We ran r2SCAN on HSE06 geometries on a Ta-on-Al substitution (Ta_Al) in α-aluminum oxide in R3̄c, No. 167 (charge -1, spin 3/2, about C3 symmetry, nucleus: O with 3 Al at 1.81 to 1.99 Å and 1 Ta at 2.16 Å, 2.16 Å from the atom with the most spin, mean of 3 alike) and found that its ¹⁷O quadrupole coupling constant is 2.33 MHz and its local spin population from Voronoi analysis is 0.093 electrons. We ran ωB97M-V/SMD//B3LYP-D4 with 12 explicit outer waters on the aqueous complexation reaction [Sn(OH)₆]²⁻ + C₆H₆O₂ = [Sn(C₆H₄O₂)(OH)₄]²⁻ + 2 H₂O (ligand, in any protonation state: catecholate) (remark: not checked against measurements, and ωB97M-V/SMD's mean absolute error on binding constants is 2.5 log units) and found that its log K value for the reaction at 25 °C is 9.6 and its Δ_rG⦵(25 °C) is -54.8 kJ mol⁻¹. When SiH₃Cl* on NbSi₂(101̄2) (Si-terminated) with 6.5 Br per nm² pre-adsorbed (slab area 1.53 × 10⁻¹⁴ cm² per cell) is calculated with r2SCAN+rVV10//rev-vdW-DF2 (remark: a rough estimate, and no saddle; the path's top lies elsewhere), the E_barrier for adlayer penetration, from the gas phase is 0.52 eV. We ran r2SCAN-D4/SMD//B3LYP-D4 on OH⁻-induced splitting of AlCl₂(H₂O)-OAl(OH)₂(H₂O) (Al₂O₃ model cluster) at its Al–O bond under aqueous conditions (hydrolysis reaction, 3 additional explicit waters, etchant concentration 1 mol/L) (remark: this method missed its lab check; the metal has fewer neighbors than in many solids, so may react far more easily than its film; the metal may hold too few waters; ωB97M-V's barriers on metals are below measured ones; forms with a further bridge, which can be much lower, were left out) and found that its ΔG‡ at 25 °C (maximum rise in G from the reactants or any prior minimum) is 23.1 kJ mol⁻¹ and its log10 k (Eyring, per bond, k in s⁻¹, 25 °C, 1 M etchant) is 8.8. We ran r2SCAN ΔSCF on HSE06 geometries on an In atom (bonded to 6 O at 2.06 to 2.43 Å; 2.4 Å from the defect's centre; 5.3 Å into the amorphous InGa3Zn2O8 from the other interface) at an O vacancy (charge +2; 6.5 Å into the amorphous InGa3Zn2O8 from the interface) in a stack of amorphous Al₂O₃ film on amorphous InGa₃Zn₂O₈ (remark: atoms' shifts narrowly missed their lab check; one small model of the interface; includes a wider rearrangement of the stack; atoms move off their sites) and found that its In 3d binding energy shift with respect to the same atom without the defect is 0.43 eV. When 4H-SiC(000-1), with one H on each top C atom, after replacing 12.2 H per nm² by F (0.98 nm² cell) is calculated with r2SCAN+rVV10 (remark: a rebuilt layer, which a real surface needn't reach; on the hexagonally stacked one of this polytype's two terraces), the mean Bader charge before modification of surface Si bonded to 1 F of the added atoms is 2.91 e, the mean net atomic charge (Bader) after modification, surface Si with 1 added F neighbours is 3.03 e, the d_bb(Si–C), mean over intact back bonds, before modification, surface Si bonded to 1 added F is 1.873 Å and the mean Si–C back-bond length after modification, intact back bonds of surface Si bonded to 1 added F is 1.879 Å. When the transition state of the gas-phase protolysis Al(N(CH3)2)3 + CH3SH → Al(N(CH3)2)2(CH3S) + HN(CH3)2 (via the spin-singlet route) is calculated with ωB97X-D3(BJ), the imaginary frequency ν‡ (absolute value) is 710 cm-1 and the Hirshfeld group charge Q of the atoms originating from the first reactant is -0.09 e. We ran CCSD(T)//ωB97X-D3(BJ) on the gas-phase ion-pair formation e⁻ + Co(CO)2(NO)(OH2) → Co(CO)(NO)(OH2)⁻ (as loosely held pieces) + CO⁺ + e⁻ (remark: not checked against measurements; some of this molecule's thresholds have a large triples correction) and found that its 0 K thermochemical threshold energy is 14.33 eV. When a Ca-on-Al substitution (Ca_Al) in wurtzite aluminum nitride (charge +1, spin 1, about Cs symmetry, nucleus: N with 4 Al at 1.86 to 1.91 Å, 2.8 Å from the atom with the most spin, mean of 2 alike) is calculated with HSE06, the nitrogen-14 hyperfine interaction tensor eigenvalue closest to zero is 0.42 MHz, the ¹⁴N HFC principal value A_ii (second largest in magnitude) is 0.43 MHz, the ¹⁴N hyperfine A-tensor eigenvalue with the largest absolute value is 5.57 MHz and the core contribution to A_iso(¹⁴N) is -1.60 MHz. When the aqueous cleavage of the Si-Si bond of SiF2-Si on an edge of a ten-atom cage cut from silicon and capped with H, as on a (100) face (a cluster model of silicon) by acid hydrolysis with H3O⁺ (3 additional explicit H₂O, etchant at 1 mol L⁻¹, associative reaction path) is calculated with LC-ωPBE-D3(BJ)/SMD//B3LYP-D4 (remark: this method missed its lab check; in ωB97M-V/SMD it lies below a neighboring minimum, so is no barrier from that side; probably too high, as the hydronium must stay beside the bond), the ΔG of TS2 vs. separated reactants (H transfer, 25 °C) is 75.8 kJ mol⁻¹ and the ΔG_TS4 relative to the sum of the isolated reactants (H transfer, T = 25 °C) is 131.3 kJ mol⁻¹. We ran r2SCAN+rVV10 on Mg/Hf co-substituted wurtzite GaN with cation-site fractions of 16.7% Mg and 16.7% Hf (biaxially strained (+2%) (0001) film, single Ga₃₂Mg₈Hf₈N₄₈ SQS, coherent polarization reversal through the layered hexagonal phase) (remark: this method missed its lab check; real films switch at far lower fields) and found that its E_c (intrinsic, max. path slope, forward) is 20.8 MV/cm and its intrinsic coercive field from max. dE/dP along the path, backward switching is 20.9 MV/cm. When a C atom (in C5O5W; bonded to O and W) of reacted W(CO)6 (split into C5O5W (on Cu) and CO (on Cu)) on bare Cu(100) (coverage 0.99 per nm²) is calculated with r2SCAN on r2SCAN+rVV10 geometries (remark: other products may be lower), the ground-state Bader charge of C is 0.91 e. When an ordered monolayer of the sulfonic acid C18H38O3S (R-SO3H → RSO3* + H*, R = octadecyl, H* on a surface anion) on clean rutile GeO₂(110) slab is calculated with rev-vdW-DF2 (remark: not checked against measurements; sensitive to the slab's thickness; a small difference, which magnifies errors; at one density or more, not every molecule is bonded to the surface; at one density or more, protons moved, so the layer isn't quite the equation's product), the ΔE_rxn per additional molecule for a coverage change from 3.74 to 4.20 nm⁻² (exothermic if negative) is -2.5 eV. We ran optB88-vdW//rev-vdW-DF2 on AlF adsorbed on Al-terminated Ni2Al3(10-11) (remark: the same calculation in rev-vdW-DF2 missed its lab check) and found that its adsorption energy E_ads (negative = bound) is -2.00 eV and its formation energy E_f with respect to solid aluminum and gaseous HF and H₂ is -2.15 eV. When the etch reaction MgCl2(s) + 2 CH3COOH(g) → Mg(CH3COO)2(g) + 2 HCl(g) of bulk solid MgCl₂ in R-3m is calculated with RPBE//r2SCAN+rVV10 (remark: only r2SCAN+rVV10 has a lab check's verdict), the net reaction energy per atom removed is 1.23 eV. We ran HSE06-D3(BJ)//r2SCAN+rVV10 on the reaction GeH3(g) + H* → GeH4(g) (abstraction by a radical) at a surface Ge atom next to Ge on H-covered Si(001)-2×1 (2.36 nm² cell) (remark: not checked against measurements) and found that its E(separated products) − E(separated reactants) is -0.55 eV, its ΔE (separated reactants → adsorbed products, before desorption) is -0.86 eV and its gaseous product desorption energy is 0.31 eV. We ran LDA on r2SCAN+rVV10 geometries on a free-standing (101) film of 6 cation layers cut from tetragonal (P42/nmc) ZrO2 (indexed on a 3.6 × 3.6 × 5.2 Å cell, with 2 H2O taken up on each face per 45 Å² cell) (remark: not checked against measurements) and found that its E_form from bulk monoclinic P21/c and free molecular H₂O at 0 K is 130.7 meV per cation and its ΔE_bulk of the parent phase relative to the m-phase (P21/c) is 54.7 meV per cation. When a suspended 0.48 nm diameter [110]-oriented nanowire of Al₃Hf in I4/mmm, No. 139 (Al3Ti-type (D022), 6 atoms per axial period, composition Al₄Hf₂) is calculated with r2SCAN (remark: partly reconstructed from the ideal cut; magnetic here, unlike the bulk, perhaps spuriously; another spin state competes), the electronic density of states at the Fermi energy, N(E_F) is 0.357 states/(eV atom). We ran r2SCAN on borosilicate glass with 4 B per 15 Si and one extra Ag atom (defect charge 0, ensemble average over cells) (remark: the glass is a bond-switching model) and found that its Bader charge of Ag at the migration saddle point is 0.14 e, its transition-state total magnetic moment for migration is 1 μ_B, its closest-atom distance from Ag in the transition-state configuration for migration is 2.69 Å and its strain energy of the glass at the transition state of migration is 0.14 eV. We ran PBEsol on an α-In2Se3-type monolayer of Al2Se2Te (Se-Al-Se-Al-Te from the bottom) (the polar form is the one with its fourfold metal below, in a form that is polar, but stacked as AbBaC, on its own relaxed lattice) (remark: not checked against measurements; the gap closes away from the polar form, so it's sensitive to the k-mesh) and found that its ΔE relative to the polar phase is 10.21 meV per 5-atom cell. When the reactant complex of the gas-phase abstraction Al(CH3CH(CH3)O)(CH3)2 + H → Al(CH3CH(CH3)O)(CH2)(CH3) + H2 (spin multiplicity 2) is calculated with ωB97M-V//ωB97X-D3(BJ) (remark: not checked against measurements), the ΔH(298 K) relative to separated reactants is -28.5 kJ mol⁻¹. When a complex of a Ta-on-Hf substitution and an O interstitial (Ta_Hf–Oᵢ) in ordered Hf₀.₅Zr₀.₅O₂ in Pc, No. 7 (polar orthorhombic phase, Hf and Zr in alternate (001) planes, charge -2, spin 1/2, about C1 symmetry, nucleus: Zr with 7 O at 2.03 to 2.30 Å, 3.42 Å from the atom with the most spin) is calculated with DD-PBE0 on HSE06 geometries (remark: not checked against measurements), the ⁹¹Zr quadrupole coupling constant C_Q is 33.3 MHz. When polar Pca2₁ HfO₂ containing Ho on 12.5% of cation sites together with compensating O-site vacancies on 3.12% of O sites (mechanically free, single Hf₂₈Ho₄O₆₂ SQS, monodomain, long axis as 1, polarization as 3, sign of P taken from the fluorite reference) is calculated with r2SCAN+rVV10 (remark: not checked against measurements), the C11 is 348 GPa, the C22 is 388 GPa, the C33 is 391 GPa, the C23 is 134 GPa, the C13 is 117 GPa and the C12 is 151 GPa. We ran PBEsol on HSE06 geometries on a complex of a C-on-O substitution and a Ti-on-Hf substitution (C_O–Ti_Hf) in monoclinic hafnia (charge -1, spin 1/2, on the O site with 4 Hf at a mean 2.20 Å, about C1 symmetry, nucleus: Hf with 6 O at 2.03 to 2.26 Å and 1 C at 2.34 Å, 2.34 Å from the atom with the most spin) (remark: hardly checked against measurements for such a metal; this charge is never the stable one; the isotropic part lacks core polarization) and found that its ¹⁷⁷Hf isotropic hyperfine parameter a_iso is 83.7 MHz and its ¹⁷⁷Hf anisotropic hyperfine parameter b (A∥ = a + 2b) is 13.0 MHz. We ran PBE0-D3(BJ) on r2SCAN+rVV10 geometries on the reaction Al-O + CH3OH → Al-OCH3 + H-O of one molecule with one Al-O bond in non-crystalline LaAlO₃ (one reaction site chosen for a low transition state: 1.72 Å bond, attacked Al 4-fold coordinated by O, leaving O linked to 1 Al and 2 La, making angles of 103° and 143° with the bond) (remark: barely checked against measurements; a learned potential made the glass; other bonds change too; probably about 0.2 eV too low, to judge by coupled cluster on molecules; the search is unsure in glasses with a metal; includes the molecule's move from another atom, where it may react more easily; the attacked bond doesn't fully break; a higher saddle may lie on the way) and found that its transition-state energy above the molecule's lowest state beside the bond is 0.55 eV. We ran HSE06 (relaxed in HSE06) on H interstitial in amorphous In-Zn-O (In:Zn = 1:5) (simulation cell of 150 atoms, sample ID 3, Fermi level at the conduction band bottom, energies vs. ½H₂) (remark: a learned potential made the glass; the activation energy is too high, to judge by measurements) and found that its combined formation (lowest) and long-range migration energy, E_f + E_b, in the +1 charge state is 0.13 eV. When a Fe-on-Y substitution (Fe_Y) in bixbyite yttria (charge -2, spin 3/2, on the Y site with 6 O at a mean 2.28 Å, about C1 symmetry, nucleus: Fe with 3 O at 1.96 to 2.14 Å, part of the defect and with the most spin) is calculated with HSE06 (remark: transition-metal guests' couplings missed their lab check; the orbital term is left out, and may be large), the smallest-magnitude eigenvalue of the iron-57 hyperfine A-tensor is -23.3 MHz, the intermediate-magnitude eigenvalue of the iron-57 hyperfine A-tensor is -37.3 MHz, the principal ⁵⁷Fe hyperfine coupling constant of largest magnitude is -48.8 MHz and the ⁵⁷Fe Fermi contact hyperfine term due to core spin polarization is -37.5 MHz. We ran r2SCAN-D4//ωB97X-D3(BJ) on the loss of NiPr₂ from ZrCl₃(NiPr₂) to give ZrCl₃ in the gas phase (remark: not checked against measurements) and found that its bond dissociation energy D_0 is 3.76 eV. When a complex of As on a lattice site and a C interstitial (As_C–Cᵢ) in cubic diamond (carbon) (charge 0, spin 1/2, about Cs symmetry, nucleus: C with 4 C at 1.45 to 1.58 Å, 2.22 Å from the atom with the most spin, mean of 2 alike) is calculated with r2SCAN on HSE06 geometries (remark: its atoms moved far from the named sites; in a test radical the isotropic part was over 25% off the all-electron value), the isotropic HFCC for ¹³C is 70.5 MHz and the anisotropic ¹³C HFC A_aniso (A∥ = A_iso + 2A_aniso) is 5.63 MHz. When the recoil ejection of W from the surface of W(110), with half a layer of O in threefold hollows (2×1) (kick along the outward normal to the W atom, which has 10 W-W and 1 W-O bonds to the surface and lies 1.20 Å below the highest atom, 1.13 nm² cell at 0 K, one trajectory after a recoil of 11.22 eV) is calculated with r2SCAN molecular dynamics, the peak retarding force on the recoiling tungsten atom is 4.62 eV/Å, the outward normal displacement of W at peak force is 0.53 Å, the polar emission angle as the W comes clear of the surface is 28 degrees, the lateral translational energy of W upon detachment from the surface is 0.14 eV, the kinetic energy in the slab upon escape of the tungsten atom is 0.81 eV and the Δr_max of the slab atoms as the ejected W comes clear is 0.39 Å. When an O atom (bonded to 2 Ga and 2 Zn at 1.86 to 2.07 Å) in gallium zinc oxide (amorphous, 2 Ga per 1 Zn) (defect-free, melt-quenched sample 3) is calculated with LAK on r2SCAN geometries (remark: such values missed their lab check; a learned potential made the glass), the NQCC C_Q for ¹⁷O is -2.42 MHz. When a vacant O site with NH introduced, near the interface of amorphous HfO₂ on amorphous InGa₃Zn₂O₈ (at a depth of 0.2 Å in amorphous HfO₂ from interface 1) is calculated with r2SCAN (remark: one site in one model; includes a wider rearrangement of the stack; a lower structure may be missing; the passivant doesn't stay bonded at the defect; not checked against measurements), the passivation energy relative to N₂ and H₂ molecular reservoirs (negative = exothermic), E_F at midgap of amorphous InGa₃Zn₂O₈ is -1.08 eV and the energy of the passivation reaction with NH₃ that releases H₂ (negative = exothermic), E_F at midgap of amorphous InGa₃Zn₂O₈ is -0.09 eV.